DFT results

The reaction RuCpEt(CO)2 → Ru(C5H5)(CO)2* + Et* (RuCpEt(CO)2 = dicarbonyl(cyclopentadienyl)(ethyl)ruthenium) at a full inhibitor layer of acetylacetone (enol) (bound by Hacac → C5H7O2* + ½ H2; 3.4 per nm²) on clean TiN(100) (1.78 nm² slab cell, gas phase at 10 Pa) was studied in transition-state theory on optB88-vdW//r²SCAN+rVV10 (remark: not checked against measurements; from a constrained structure, not a true saddle; its electronic state is in doubt; with estimated vibrations), where its log10 of the rate constant of the reaction from the adsorbed state in s⁻¹ (250 °C) equals -34.4.

Within transition-state theory on ωB97M-V//r²SCAN+rVV10, the reaction MoO2Cl2 → MoO2Cl(H)* + Cl* (addition of the surface's O-H to its oxo ligand, with what it took from the surface in brackets, in which further bonds part too) on aminated (001) facet of monoclinic HfO$_{2}$ with bridge sites occupied by NH$_{2}$ at 3.8 groups/nm² and OH at 3.8 groups/nm² (1.06 nm² slab cell, gas phase at 10 Pa) (remark: r2SCAN+rVV10 missed its lab check on sticking probabilities; a lower path may exist; the saddle may be that of another motion; the slab has a lower form; with estimated vibrations) is found to have a log10 of the rate constant of the reaction from the adsorbed state in s⁻¹ (250 °C) of 0.3.

Within transition-state theory on rev-vdW-DF2//r²SCAN+rVV10, the reaction Hf(NMe2)4 → Hf(NMe2)3* + NMe2* (Hf(NMe2)4 = tetrakis(dimethylamido)hafnium) at a full inhibitor layer of aniline (bound by aniline → C6H6N* + ½ H2; 2.7 per nm²) on clean tungsten (110) surface (1.48 nm² slab cell, gas phase at 10 Pa) (remark: not checked against measurements; the inhibitors move aside, over an unknown barrier; with estimated vibrations) is found to have a log10 of the rate constant of the reaction from the adsorbed state in s⁻¹ (250 °C) of -8.6.

The reaction Al(iBu)3 → Al(iBu)2* + iBu* (Al(iBu)3 = triisobutylaluminium) at a full inhibitor layer of aniline (bound by aniline → C6H6N* + ½ H2; 5.4 per nm²), less one molecule per cell, on clean copper (111) surface (1.48 nm² slab cell, gas phase at 10 Pa) was studied in transition-state theory on optB88-vdW//r²SCAN+rVV10 (remark: not checked against measurements; a surface atom is drawn up, over an unknown barrier; from a constrained structure, not a true saddle; with estimated vibrations), where its log10 of the rate constant of the reaction from the adsorbed state in s⁻¹ (250 °C) equals -7.3.

The reaction MoF6 → MoF4* + F* + F* (in which further bonds part too) on clean tantalum (110) surface (1.23 nm² slab cell, gas phase at 10 Pa) was studied in transition-state theory on optB88-vdW//r²SCAN+rVV10 (remark: r2SCAN+rVV10 missed its lab check on sticking probabilities; a higher saddle may lie on the way; a lower path may exist; from a constrained structure, not a true saddle; its electronic state is in doubt; other bonds change too; the adsorbed molecule has a nearly broken bond; the path was followed in a higher electronic state; with estimated vibrations), where its log10 of the rate constant of the reaction from the adsorbed state in s⁻¹ (250 °C) equals 10.9.

Within transition-state theory on optB88-vdW//r²SCAN+rVV10, the reaction [C6H5N]H* + Ru(EtCp)2 → [C6H5N]Ru(EtCp)* + EtCpH (Ru(EtCp)2 = bis(ethylcyclopentadienyl)ruthenium) at a full inhibitor layer of aniline (bound by aniline + OH* → C6H6N* + H2O; 4.9 per nm²), less one molecule per cell, on hydroxylated (0001) face of hexagonal wurtzite ZnO with OH in bridging positions at 5.6 groups per nm² (1.44 nm² slab cell, gas phase at 10 Pa) (remark: not checked against measurements; from a constrained structure, not a true saddle; the polar slab has an unscreened field; with estimated vibrations) is found to have a log10 of the rate constant of the reaction from the adsorbed state in s⁻¹ (250 °C) of -46.1.

The reaction Ru(PhEt)(Et-chd·H)* + H2 → RuH(PhEt)(Et-chd·H)* + H* (with that H on an atom that held the fragment) on β-Si3N4(0001) with 6.0 OH and 6.0 NH per nm², carrying the product of O-H* + Ru(PhEt)(Et-chd) → O-Ru(PhEt)(Et-chd·H)* (1.50 nm² slab cell, gas phase at 10 Pa) was studied in transition-state theory on optB88-vdW//r²SCAN+rVV10 (remark: not checked against measurements; a lower path may exist; the slab has a lower form; with estimated vibrations), where its log10 of the rate constant of the reaction from the adsorbed state in s⁻¹ (250 °C) equals 2.1.

Within transition-state theory on rev-vdW-DF2//r²SCAN+rVV10, the reaction [C6H6N]* + Ru(EtCp)2 → EtCp* + [C6H6N]Ru(EtCp) (Ru(EtCp)2 = bis(ethylcyclopentadienyl)ruthenium) at a full inhibitor layer of aniline (bound by aniline → C6H6N* + ½ H2; 4.3 per nm²), less one molecule per cell, on clean NiAl(110) (0.92 nm² slab cell, gas phase at 10 Pa) (remark: not checked against measurements; a higher saddle may lie on the way; a lower path may exist; crowded by its periodic images; from a constrained structure, not a true saddle; with estimated vibrations) is found to have a log10 of the rate constant of the reaction from the adsorbed state in s⁻¹ (250 °C) of -24.1.